{"formula": "oxygen-vacancy–nitrogen complex near the interface of an amorphous HfO2 film on amorphous InGa3Zn2O8", "case": "z = 1.4 Å into amorphous InGa3Zn2O8, with z = 0 at interface 1", "xc": "TASK", "remark": "one site in one model; includes a wider rearrangement of the stack; the same calculation in HSE06 missed its lab check", "(+1/-1) charge transition level above the VBM of amorphous InGa3Zn2O8 [eV]": 1.63}
{"formula": "V_O complex with 2 N replacing 2 neighboring O, near the a-Al2O3/a-InGa3Zn2O8 interface", "case": "z = 0.3 Å into amorphous InGa3Zn2O8, with z = 0 at interface 1", "xc": "hybrid DFT (HSE06)", "remark": "one site in one model; a metastable level; involves a charge at which two N have bonded as N2 or its anion; includes a wider rearrangement of the stack; this method missed its lab check", "(+5/+4) charge transition level above the VBM of amorphous InGa3Zn2O8 [eV]": 2.27}